According to RPBE//rev-vdW-DF2, CH3CH2CH3* → CH3CHCH3* + H* on Co/Si-terminated CoSi(100) (remark: not checked against measurements) has a ΔE of reaction with adsorbates at infinite separation of 0.54 eV. At the B2GP-PLYP-D3(BJ)//ωB97X-D3(BJ) level, the gas-phase dissociative electron attachment e⁻ + In(OAc)2 → In(OAc) + OAc⁻ (remark: not checked against measurements) shows a thermodynamic threshold (T = 0 K) of -1.14 eV. According to rev-vdW-DF2, the reaction Si3H8* + I* → SiH3SiH2SiH2* + HI* on Si-terminated Mo3Si(110) (remark: not checked against measurements; an adsorbate has partly split) has a ΔE of reaction with adsorbates at infinite separation of 0.92 eV. At the r²SCAN level, polar Pca2₁ HfO2 with cation-site fractions of 12.5% Gd and 12.5% Nb (cell and ions relaxed to zero stress, single Hf24Gd4Nb4O64 SQS cell) shows a mean strain-clamped static permittivity, electronic plus ionic of 25.5, a κ along the long axis a (static, fixed strain) of 21.5, a strain-clamped static dielectric constant εbb of 28.0 and a static relative permittivity εr along the polar c-axis at constant strain of 27.0. At the harmonic transition-state theory on optB88-vdW//rev-vdW-DF2 level, AlHCl* → AlH* + Cl* on Mo(110) (remark: the same calculation in rev-vdW-DF2 missed its lab check on barriers; further bonds break past the saddle) shows a 200 °C forward rate constant, log10(k/s⁻¹) of 8.2, a 300 °C forward rate constant, log10(k/s⁻¹) of 8.8, a 400 °C forward rate constant, log10(k/s⁻¹) of 9.3 and a log10 kb (s⁻¹ per site, unit coverages) at 300 °C of 8.3. According to LAK + Landauer transport, Sc substituting for Al at the asymmetric 35.4° grain boundary (1 -4 1)/(-11 -4 5) (Σ27) in L12 Al3Sc (0.94 antisite defects per nm², lowest-energy structure found) (remark: the same calculation in r2SCAN missed its lab check on pure metals' clean boundaries) has an AR of 1.81 fΩ m², a ⟨R⟩ for electrons impinging from the (1 -4 1) grain of 51.3 %, a ⟨R⟩ for electrons impinging from the (-11 -4 5) grain of 50.1 % and a Landauer conductance per unit area of 0.2807 ×10¹⁵ S/m². According to GGA-PBEsol, randomly distributed Mo_Al substitutional defects in AlRu (Pm-3m) (c = 2.8/100 per lattice site, or 6% relative to Al sites only) has a typical Mo–Mo nearest-neighbor distance of 4.73 Å, a typical interatomic distance from molybdenum to the closest aluminum atom of 2.96 Å, a typical interatomic distance from molybdenum to the closest ruthenium atom of 2.56 Å, a typical Al–Al nearest-neighbor distance of 2.96 Å, a typical interatomic distance from aluminum to the closest ruthenium atom of 2.57 Å and a typical Ru–Ru nearest-neighbor distance of 2.97 Å. At the r2SCAN on HSE06 geometries level, a substitutional iron impurity at the hafnium site (Fe_Hf) in ordered Hf0.5Zr0.5O2 (Pc) (polar orthorhombic phase, Hf and Zr in alternate (001) planes, charge 0, spin 3, about C1 symmetry, nucleus: Hf with 7 O at 2.02 to 2.31 Å, 4.0 Å from the atom with the most spin) (remark: hardly checked against measurements for such a metal; a lower, rearranged state exists; the isotropic part lacks core polarization) shows an isotropic hyperfine coupling constant of ¹⁷⁷Hf of -1.92 MHz and a ¹⁷⁷Hf anisotropic hyperfine parameter b (A∥ = a + 2b) of 0.04 MHz.